crystal & system & method & remark & result \\
\hline
amorphous phase of InGaZnO4 (270 K/ps quench) & Zn atom (neighbours O at 1.95, 2.01 and 2.08 Å; H at 1.64 Å; nearest metal Zn at 3.01 Å; 1.64 Å from the defect) at interstitial H (charge -1; as H on metal; nearest metals Zn at 1.6 Å, Zn at 1.8 Å, In at 2.7 Å, Zn at 3.2 Å and Zn at 3.6 Å) & HSE06 on r²SCAN geometries & such values missed their lab check; a learned potential made the glass; the structure isn't a minimum in HSE06; usually not the lowest form at this charge & quadrupole coupling C_Q of ⁶⁷Zn -22.9 MHz; field-gradient asymmetry η 0.75 \\
a-GaZnO (Ga:Zn = 2:1) & Zn atom (bonded to 5 O; 3.61 Å from the defect) at interstitial H (charge +1; as a hydroxyl; nearest metals Ga at 2.2 Å, Ga at 2.3 Å, Ga at 2.6 Å, Ga at 2.8 Å and Ga at 3.4 Å) & r2SCAN & such values missed their lab check; a learned potential made the glass & quadrupole coupling C_Q of ⁶⁷Zn 24.0 MHz; field-gradient asymmetry η 0.34 \\
amorphous 5:1:6 indium-gallium-zinc oxide & Zn atom (bonded to 4 O; 2.63 Å from the defect) at interstitial H (charge +1; as a hydroxyl; nearest metals Zn at 2.5 Å, Zn at 2.6 Å, In at 2.7 Å, In at 3.0 Å and Zn at 3.3 Å) & HSE06 on r²SCAN geometries & such values missed their lab check; a learned potential made the glass & quadrupole coupling C_Q of ⁶⁷Zn -20.7 MHz \\
a-InZnO (In:Zn = 1:3) & Zn atom (bonded to 4 O; 3.18 Å from the defect) at interstitial H (charge -1; as a hydroxyl; nearest metals Zn at 2.2 Å, Zn at 2.4 Å, Zn at 2.4 Å, Zn at 2.4 Å and Zn at 2.4 Å) & HSE06 on r²SCAN geometries & such values missed their lab check; a learned potential made the glass; it may ionize in a larger cell; metals trap two of the electrons, and in HSE06 such forms are almost never as stable as charge +1 & quadrupole coupling C_Q of ⁶⁷Zn 11.3 MHz \\
amorphous 1:3:6 indium-gallium-zinc oxide & Zn atom (with a share of the trapped electrons; neighbours O at 1.97, 2.04 and 2.07 Å; nearest metal Zn at 2.50 Å; 3.55 Å from the defect) at interstitial H (charge -1; as a hydroxyl; nearest metals Ga at 2.3 Å, Zn at 2.4 Å, Zn at 2.5 Å, Zn at 2.6 Å and Zn at 2.6 Å) & LAK on r²SCAN geometries & such values missed their lab check; a learned potential made the glass; metals trap two of the electrons, and in HSE06 such forms are almost never as stable as charge +1; includes a lasting rearrangement of the glass & quadrupole coupling C_Q of ⁶⁷Zn 14.3 MHz; field-gradient asymmetry η 0.85 \\
amorphous In-Ga-Zn oxide (In:Ga:Zn = 1:3:2) & Zn atom (bonded to 4 O; 3.69 Å from the defect) at an O vacancy holding one H (charge +1; as H on metal; the missing O was bonded to 1 In, 1 Ga and 2 Zn; nearest metals Ga at 1.8 Å, Zn at 1.9 Å, In at 2.4 Å, Zn at 2.6 Å and Ga at 3.6 Å) & LAK on r²SCAN geometries & such values missed their lab check; a learned potential made the glass & quadrupole coupling C_Q of ⁶⁷Zn -22.3 MHz \\
amorphous In-Zn oxide (In:Zn = 1:1) & Zn atom (bonded to 4 O; 3.46 Å from the defect) at an O vacancy holding one H (charge +1; as H on metal; the missing O was bonded to 3 In and 1 Zn; nearest metals Zn at 2.0 Å, In at 2.2 Å, In at 2.2 Å, In at 2.7 Å and Zn at 3.3 Å) & HSE06 on r²SCAN geometries & such values missed their lab check; a learned potential made the glass & quadrupole coupling C_Q of ⁶⁷Zn 11.2 MHz \\
amorphous 1:1:4 indium-gallium-zinc oxide & Zn atom (bonded to 3 O; to 4 O without the defect; 2.00 Å from the defect) at an O vacancy (charge 0; the missing O was bonded to 4 Zn; nearest metals Zn at 1.7 Å, Zn at 1.8 Å, Zn at 2.0 Å, Zn at 2.1 Å and Zn at 2.8 Å) & LAK on r²SCAN geometries & such values missed their lab check; a learned potential made the glass & quadrupole coupling C_Q of ⁶⁷Zn 22.5 MHz \\